First-principles data

According to DFT-r2SCAN, Sc5Sb2As2S [Imm2] has a mean bond length at the Sb site for 6-fold coordination of 2.854 angstrom. According to rVV10, BiSb3Se4Cl4 [Cm] has a mean bond length at the Sb site for 6-fold coordination of 2.900 angstrom and a mean bond length at the Bi site for 6-fold coordination of 2.898 angstrom. According to r2SCAN+D3(BJ), Bi3SbS2Se4 [Pm] has a mean bond length at the Sb site for 6-fold coordination of 2.850 angstrom and a mean bond length at the Bi site for 6-fold coordination of 2.938 angstrom. According to DFT-r2SCAN, BiSc4SbS2 [C2/c] has a mean bond length at the Sb site for 6-fold coordination of 2.917 angstrom and a mean bond length at the Bi site for 6-fold coordination of 2.952 angstrom. According to DFT-r2SCAN, Y6AsBi3Sb2 [C2] has a mean bond length at the Sb site for 6-fold coordination of 3.107 angstrom and a mean bond length at the Bi site for 6-fold coordination of 3.138 angstrom.